binary-encounter-Bethe (BEB) theory on Hartree-Fock orbitals with an ωB97M-V threshold predicts that gaseous NbMe5 (name: pentamethylniobium) (remark: not checked against measurements; Hartree-Fock's electronic state may differ from DFT's) has a σ_max (total electron-impact ionization) of 20.6 Å² and an electron energy at the peak of the ionisation cross section of 71 eV.
scalar-relativistic PBE0 predicts that an isolated pair of neutral Ge and Hf atoms (lowest electronic state found, relative to the separate atoms) (remark: not checked against measurements) has an interaction energy ΔE_int at 0.35 Å of 8028.5 eV, an interaction energy ΔE_int at 0.4 Å of 5417.6 eV, an interaction energy ΔE_int at 0.45 Å of 3792.3 eV, an interaction energy ΔE_int at 0.5 Å of 2725.4 eV, an interaction energy ΔE_int at 0.6 Å of 1454.8 eV and an interaction energy ΔE_int at 0.7 Å of 795.8 eV.